Computed values

- the transition state of the gas-phase protolysis ZrCl4 + (CH3)2NNH2 → Zr(CH3N(CH3)NH)Cl3 + HCl, singlet path: ωB97X-D3(BJ) H-Cl distance (forming bond) 1.35 Å, H-Cl Mayer bond order (forming bond) 0.80
- loss of an H atom from surface-bound Mo((CH₃)₃CN)2(N(CH₃)₂)2, leaving Mo((CH₃)₃CN)2(CH₃NCH₂)(N(CH₃)₂)* and H* on Mo(321) with a 7.8 O/nm² precoverage, 1.67 nm² cell: harmonic transition-state theory on rev-vdW-DF2 (remark: this method missed its lab check on clean surfaces' barriers; the layer rearranges into a higher form than its reference, and a lower one may exist; may be too fast, as any rise to the separated fragments isn't counted) log10 of the reaction probability per collision from the gas (300 °C, if the layer doesn't block it) 0.0